First-principles data

atomic S on the Pd(100) surface, 1.6 S atoms/nm², most stable site | rev-vdW-DF2 (remark: this method missed its lab check on pure metals) | adsorption energy (S taken from gaseous H2S minus H2, negative if exothermic): -2.56 eV
atomic hydrogen adsorbed on the Si–Ti-terminated (210) surface of TiSi, axes b < c < a, 1.0 H atoms/nm², most stable site | r2SCAN+rVV10 on rescaled rev-vdW-DF2 geometries (remark: the same calculation in rev-vdW-DF2 missed its lab check on pure metals) | adsorption energy (H taken from gaseous ½ H2, negative if exothermic): -0.27 eV
one HCl molecule on free-standing monolayer 1H-MoS2 with a vacancy of one Mo and all its six S neighbours | r2SCAN+rVV10 (remark: r2SCAN+rVV10 missed its lab check on the few such cases measured; the molecule can also react with the sheet) | adsorption energy (in its physisorption well, negative if bound): -0.233 eV
clean c(4×4)β-reconstructed AlAs(001) surface, reaction GaCH3(g) → GaCH3* (adsorption of a growth species), slab area 1.28 nm² per cell | rev-vdW-DF2//r2SCAN+rVV10 (remark: not checked against measurements; a bond of the slab itself opens) | adsorption energy (negative if bound): -1.74 eV
one O2 molecule on free-standing graphene with a divacancy | rev-vdW-DF2 on r2SCAN+rVV10 geometries (remark: r2SCAN+rVV10 missed its lab check on the few such cases measured; the molecule can also react with the sheet) | adsorption energy (in its physisorption well, negative if bound): -0.131 eV
one N2 molecule on pristine freestanding 1L InSe | RPBE-D3(0) on r2SCAN+rVV10 geometries (remark: r2SCAN+rVV10 missed its lab check on the few such cases measured) | adsorption energy (in its physisorption well, negative if bound): -0.093 eV | energy relative to the free gas (in its well within the opening): 2.64 eV
clean InN (11-20), reaction AlCH3(g) → AlCH3* (adsorption of a growth species), periodic surface cell, 1.40 nm² | r2SCAN+rVV10 (remark: not checked against measurements) | adsorption energy (negative if bound): -3.57 eV
surface-bound P atom on the Si-terminated PtSi(011) slab, in the b < a < c setting, P surface density 1.3 atoms/nm², global-minimum site | rev-vdW-DF2 (remark: this method missed its lab check on pure metals) | adsorption energy (P taken from gaseous PH3 minus 3/2 H2, negative if exothermic): -0.28 eV
one CH4 molecule on free-standing monolayer h-BN with a ten-atom, two-ring pore whose 8 edge atoms are each terminated by one H, relaxed defect has inequivalent sides, one taken as the top | RPBE-D3(0) on r2SCAN+rVV10 geometries (remark: r2SCAN+rVV10 missed its lab check on the few such cases measured) | adsorption energy (in its physisorption well on the upper side on the way in, negative if bound): -0.215 eV
atomic B on the Al-terminated NiAl(100) surface, 1.5 B atoms/nm², most stable site | BEEF-vdW on rescaled rev-vdW-DF2 geometries (remark: the same calculation in rev-vdW-DF2 missed its lab check on pure metals; the clean slab may be magnetic) | adsorption energy (B taken from gaseous BH3 minus 3/2 H2, negative if exothermic): -0.99 eV
clean InSb (110), reaction As2(g) → As2* (adsorption of a growth species), periodic surface cell, 1.80 nm² | r2SCAN+rVV10 (remark: not checked against measurements; includes a rearrangement of the surface) | adsorption energy (negative if bound): -1.39 eV
one Ne atom on free-standing graphene with a 16-atom hole (four rings, fused as in pyrene) whose 10 rim atoms are replaced by O | r2SCAN+rVV10 (remark: r2SCAN+rVV10 missed its lab check on the few such cases measured) | adsorption energy (in its physisorption well, negative if bound): -0.048 eV